Calculated properties

formula & system & method & remark & quadrupole coupling C_Q of ⁷¹Ga [MHz] \\
\hline
non-crystalline Ga₂O₃ & Ga atom (bonded to 4 O; 3.37 Å from the defect) at an O vacancy (charge 0; the missing O was bonded to 3 Ga; nearest metals Ga at 1.4 Å, Ga at 1.7 Å, Ga at 2.5 Å, Ga at 3.3 Å and Ga at 3.4 Å) & LAK on r²SCAN geometries & such values missed their lab check; a learned potential made the glass & 20.5 \\